Computed values

hybrid DFT (HSE06) gives Mg2YAg [F-43m] a bulk modulus of 51 GPa.